Calculated properties

2H-MoSe2 [P63/mmc], Sn on Mo's site by hybrid DFT (HSE06) => E(−1/0) - E$_{VBM}$ 0.52 eV, E$_{CBM}$ - E(−1/0) 0.90 eV, E(−2/−1) - E$_{VBM}$ 1.01 eV, E$_{CBM}$ - E(−2/−1) 0.40 eV
wurtzite ZnO [P63mc], Na on Zn's site next to a vacancy of O, in its lowest form at each charge by DFT (r2SCAN) (remark: not checked against measurements) => E(−1/+1) - E$_{VBM}$ 1.21 eV, linear pressure coefficient of ε(+1/-1) − E$_{VBM}$ -57 meV/GPa, pressure coefficient of the energy separation from the (+1/-1) level up to the CBM 67 meV/GPa
ferroelectric orthorhombic HfO$_{2}$, (Ti$_\text{Hf}$ + Va$_\text{O}$) complex, in its lowest form at each charge by DFT (r2SCAN) (remark: its two charges lie on unlike sites or axes; not checked against measurements) => E(+1/+2) - E$_{VBM}$ 2.78 eV, linear pressure coefficient of ε(+2/+1) − E$_{VBM}$ 6 meV/GPa, pressure coefficient of the energy separation from the (+2/+1) level up to the CBM 5 meV/GPa
α-GeTe, Y$_\text{Ge}$ by DD-RSH-CAM + a hydrogenic model with r2SCAN's band mass (remark: spin-orbit coupling matters here, and is left out; this method missed its lab check) => E(0/+1) - E$_{VBM}$ 0.55 eV, E$_{CBM}$ - E(0/+1) 0.00 eV